{"compound": "clean (2 × 1) Si(001) surface", "system": "band of the rock of SiH2 bonded to C and Ge (mixed with the rock of CH3 bonded to Si; one mode per cell) at the reacting site after the step SiH3CH3(g) → SiH2CH3* + H* (at neighbouring atoms of two dimers in one row (bare Si and bare Ge)), in-plane cell area of 2.4 nm²", "method": "rev-vdW-DF2", "remark": "not checked against measurements; the product may have lower forms", "IR intensity per cell from the dynamic dipole normal to the surface [km/mol]": 0.0}
{"compound": "hydroxylated α-cristobalite SiO2(101) (single silanols, 4.9 OH/nm²)", "system": "band of the bend of OH bonded to Hf and Si (mixed with the Si-O stretch of OH bonded to Si; motion of the slab's own bonds; one mode per cell) at the reacting site after the step O-H* + Hf(OMe)4 → O-Hf(OMe)3* + MeOH, in-plane cell area of 1.6 nm²", "method": "DFT (PBEsol)", "remark": "not checked against measurements; the product may have lower forms; rough, from few k-points", "infrared intensity per cell, sum of the two in-plane polarizations [km/mol]": 120}
{"compound": "β-Si3N4(0001) with 6.0 NH2 and 6.0 NH per nm²", "system": "band of the wag of NH2 bonded to Hf and Si (one mode per cell) at the reacting site after the step N-H* + Hf(NEtMe)4 → N-Hf(NEtMe)3* + HNEtMe, 1.5 nm² cell", "method": "r2SCAN+rVV10", "remark": "not checked against measurements; the product may have lower forms", "IR intensity per cell from the dynamic dipole normal to the surface [km/mol]": 30}
{"compound": "otherwise H-covered Ge(110)", "system": "band of the Ge-H stretch of GeH bonded to two Ge (one mode per cell) at the reacting site after the step GeH3* → GeH* + H2(g) (at two bonded surface atoms (Ge-GeH3 and Ge-H)), 1.4 nm² cell", "method": "rev-vdW-DF2", "remark": "not checked against measurements; the product may have lower forms", "IR intensity per cell from the dynamic dipole normal to the surface [km/mol]": 4.2}
{"compound": "hydroxylated monoclinic HfO2(-111), with 2.3 terminal OH and 2.3 bridging OH per nm²", "system": "band of the bend of OH bonded to two Hf (the lower in wavenumber of 2 such; one mode per cell) at the reacting site before the step OH* + aniline → NHPh* + H2O, 1.3 nm² cell", "method": "rev-vdW-DF2", "remark": "not checked against measurements", "IR intensity per cell from the dynamic dipole normal to the surface [km/mol]": 29}
{"compound": "surface-hydroxylated α-Al2O3(0001) with bridge-bonded OH at an areal density of 15.3 nm⁻²", "system": "band of the bend of OH bonded to two Al (mixed with the rock of CH3 bonded to Si; the 2nd highest in wavenumber of 3 such; 2 modes per cell) at the reacting site after the step O-H* + SiMe3Cl → O-SiMe3* + HCl, in-plane cell area of 1.4 nm²", "method": "r2SCAN+rVV10", "remark": "not checked against measurements; the product may have lower forms", "IR intensity per cell from the dynamic dipole normal to the surface [km/mol]": 21}
{"compound": "hydroxylated m-ZrO2(-111) surface at a bridging OH coverage of 4.5 nm⁻²", "system": "band of the bend of OH bonded to two Zr (the lower in wavenumber of 2 such; 2 modes per cell) at the reacting site after the step O-H* + HfCl4 → O-HfCl3* + HCl, in-plane cell area of 1.3 nm²", "method": "rev-vdW-DF2", "remark": "not checked against measurements; the product may have lower forms", "IR intensity per cell from the dynamic dipole normal to the surface [km/mol]": 14}